| formula | symmetry | theory | mean atomic volume [Å³ per atom] |
|---|---|---|---|
| SnZn₂As₃ | Cc | r²SCAN | 24.1 |
| Mo3S2Se3Te | Cm | PET-OMAD-S+D3(BJ) (machine-learned potential) | 18.5 |
| ordered Ba₁.₅Ca₀.₅LaN₂ | Pm | r2SCAN+D3(BJ) | 25.7 |
| AlPd₂Sr | R3̄m | PET-OMat-S (machine-learned potential) | 22.6 |
| Sc6Fe3Zn3BC2 | C2/m | r²SCAN | 15.3 |
| IrPdYb | Imma | r2SCAN-L | 18.0 |
| TaSr₂NO₃ | Cmcm | MACE-MPA-0 (machine-learned potential) | 15.1 |
| Ni₂SnSeS₂ | C2/m | r²SCAN | 17.9 |